First-principles data

the reaction SiHCl3* → SiHCl2* + Cl* on Co/Si-terminated CoSi(100) precovered with 8.5 Cl per nm² (periodic surface cell of 1.17 square nanometres) was studied in optB88-vdW//rev-vdW-DF2 (remark: the same calculation in rev-vdW-DF2 missed its lab check on clean surfaces' barriers; the surface itself rearranges; the layer rearranges into a higher form than its reference, and a lower one may exist; the saddle has no imaginary mode on a rigid slab), where its ETS − E(separately adsorbed products) equals 0.92 eV.

HCOOH* dissociation to CHOH* + O* on F/Mo(321) with 10.8 F atoms/nm² (periodic surface cell of 1.11 square nanometres) was studied in RPBE//rev-vdW-DF2, where its ETS − E(separately adsorbed products) equals 0.73 eV and its ΔEa,app (covered − clean), with gas-phase reference states equals 0.97 eV.